Computed values

compound	symmetry	functional	remark	energy of mixing from GeSe and GeS in the Pnma structure [meV/atom]
Ge4Se3S	Pm, no. 6	r2SCAN-L	doubtful: it includes the strain energy of another functional's geometry	5.845